DFT results

Task: estimate the PBEsol result for trigonal Cd4N7Ti8 (P-3m1).
Answer: mass per unit volume 6.86 g/cc, E_hull (compound itself excluded from the hull) 20 meV atom⁻¹ and electronic density of states at the Fermi level N(E_F) 0.40 per eV per atom

Q: What does HSE06 give for cubic Ba2CaH6 (Fm-3m)?
A: The theoretical direct band gap is 3.29 eV and the theoretical band-gap energy (incl. SOC) is 3.21 eV.

Task: estimate the r2SCAN+rVV10 result for orthorhombic Ag2S4SiSr (I222).
Answer: heat of formation -1.02 eV/atom

Q: What does HSE06 with spin-orbit coupling give for orthorhombic Pb2S3Sr (Immm)?
A: The theoretical E_gap is 1.35 eV.

Q: What does r2SCAN+rVV10 give for the (10-1) monoclinic Mg3N6Sb2Zn surface (P21) (remark: may be polar)?
A: The surface energy σ is 1.81 J/m2.

Task: estimate the r2SCAN result for the (11-23) rhombohedral LuO2Sc surface (R-3m).
Answer: electron work function 3.00 eV

Task: estimate the r2SCAN+U result for triclinic Cs3Mo3O24PS5 (P1).
Answer: bulk modulus K 27 GPa

Task: estimate the r2SCAN result for trigonal B8Hf4InPbTa2 (P3m1).
Answer: mass per unit volume 11.77 g/cc, atomization energy per atom 6.68 eV/atom and electronic density of states at the Fermi level N(E_F) 0.226 per eV per atom

Task: estimate the r2SCAN result for AlMo(PO4)3 (P21/c).
Answer: volume 12.4 Å^3/atom

Q: What does r2SCAN give for zircon-type ScAsO4 (I41/amd)?
A: The volume is 11.5 Å^3/atom.

Q: What does r2SCAN+rVV10 give for CsRbC2O4 (P21/c)?
A: The G-modulus is 10 GPa and the Young's modulus is 27 GPa.

Q: What does HSE06+D3 give for monoclinic FHO9Zn9 (P21)?
A: The theoretical E_gap is 2.62 eV.